[LDA] AgZn2BO4 in I-42m: hole mass (harmonic mean over directions) = 1.423 m_e
[r²SCAN] Ge2NbSi4W2 in #107, (110) facet, 4.6 Å thick: mean distance to the nearest neighbour = 2.523 Å, distance between the film's outermost nuclei = 3.186 Å, shortest distance between two atoms = 2.477 Å
[SevenNet-0 (machine-learned potential)] NOZr4 in #109, (110) facet, 8.0 Å thick: surface energy = 1.81 J/m²
[rVV10] Cr2PdTe6 in P-31m: energy of formation = -0.17 eV per atom
[r²SCAN] As3Ga2In2P in #42, neutral In vacancy, 32-site supercell, all Δμ = 0 relative to the elemental phases: defect formation energy = 3.80 eV
[LDA (VWN)] HfPd2Ag in P4/mmm: calculated band gap = 0.00 eV
[MS0] MoNb5Ti2 in #139, substitutional Hf impurity at the Nb site (14-fold site), 1 in every 20 substituted (remark: doubtful: it includes the strain energy of another functional's geometry): substitution energy = 0.13 eV
[LDA] scandium sesquiselenide in #166, isolated sheet, 1-layer (remark: doubtful: it includes the strain energy of another functional's geometry): energy of formation = -1.64 eV per atom
[SG4] C3N2Zr6 in #12, (110) facet, 4.7 Å thick: calculated band gap = 0.00 eV
[HSE06] AgTe8V4 in #216: density of states within about 0.4 eV of the Fermi level = 0.249 states/eV per atom, spin polarisation near the Fermi level = -19.19 %, largest spin moment on one atom = 2.048 μB
[PBEsol+DMFT] Cr3NPt in #166 (remark: not the ground state): largest lasting moment of a d shell in the paramagnet = 0.905 μB, largest instantaneous moment of a d shell = 2.245 μB
[r²SCAN] Ta5NbRh2 in P-4m2: lattice constant a = 5.148 Å, lattice constant c = 5.122 Å
[r²SCAN] Cd2Li4S5SeSi2Te2 in #1 (remark: doubtful: it includes the strain energy of another functional's geometry): energy of formation = -0.97 eV per atom
[optB88-vdW] RuTiV in #107, substitutional W impurity at the Ti site, 1 in every 9 substituted (remark: doubtful: it includes the strain energy of another functional's geometry): substitution energy = 0.76 eV
[HSE06] OSrY in #12: density of states within about 0.4 eV of the Fermi level = 0.548 states/eV per atom
[PBEsol] V4WRu in Cmmm, (100) surface, 8.4 Å film: density of states within about 0.2 eV of the Fermi level = 0.905 states/eV per atom